non-crystalline InGaZnO4 formed by cooling at 270 kelvin per picosecond, In atom (bonded to 6 O; 2.52 Å from the defect) at interstitial H (charge -1; as a hydroxyl; nearest metals Zn at 2.2 Å, Zn at 2.3 Å, In at 2.5 Å, In at 2.6 Å and In at 2.7 Å) | r²SCAN (remark: not checked against measurements; a learned potential made the glass; metals trap two of the electrons, and in HSE06 such forms are almost never as stable as charge +1; includes a lasting rearrangement of the glass; without the cell's charged background, about 0.2 eV higher per unit of positive charge; with the core hole its sign may differ) | In 1s binding energy shift without final-state effects, relative to the In average in the defect-free film 0.34 eV | initial-state indium 1s core-electron binding energy minus that of the same atom without the defect 0.42 eV
amorphous In-Ga-Zn-O (In:Ga:Zn = 2:1:1), In atom (bonded to 5 O; 3.48 Å from the defect) at interstitial H (charge +1; as a hydroxyl; nearest metals Ga at 2.5 Å, In at 2.6 Å, In at 2.6 Å, Zn at 2.8 Å and In at 2.9 Å) | r²SCAN (remark: not checked against measurements; a learned potential made the glass; without the cell's charged background, about 0.2 eV higher per unit of positive charge; with the core hole its sign may differ) | In 1s binding energy shift without final-state effects, relative to the In average in the defect-free film 0.21 eV | initial-state indium 1s core-electron binding energy minus that of the same atom without the defect 0.17 eV
a-In-Ga-O (cation ratio In:Ga = 2:1), In atom (bonded to 5 O; 2.80 Å from the defect) at interstitial H (charge -1; as a hydroxyl; nearest metals Ga at 2.4 Å, In at 2.7 Å, In at 2.8 Å, In at 2.8 Å and In at 3.2 Å) | r²SCAN (remark: not checked against measurements; a learned potential made the glass; it may ionize in a larger cell; metals trap two of the electrons, and in HSE06 such forms are almost never as stable as charge +1; without the cell's charged background, about 0.2 eV higher per unit of positive charge; with the core hole its sign may differ) | In 1s binding energy shift without final-state effects, relative to the In average in the defect-free film -0.14 eV | initial-state indium 1s core-electron binding energy minus that of the same atom without the defect -0.10 eV
a-In-Zn-O (cation ratio In:Zn = 1:3), In atom (bonded to 6 O; 2.17 Å from the defect) at an O vacancy (charge 0; the missing O was bonded to 1 In and 3 Zn; nearest metals Zn at 1.8 Å, Zn at 1.8 Å, Zn at 1.8 Å, In at 2.2 Å and Zn at 3.1 Å) | r²SCAN (remark: not checked against measurements; a learned potential made the glass; includes a lasting rearrangement of the glass; with the core hole its sign may differ) | In 1s binding energy shift without final-state effects, relative to the In average in the defect-free film 0.50 eV | initial-state indium 1s core-electron binding energy minus that of the same atom without the defect 0.61 eV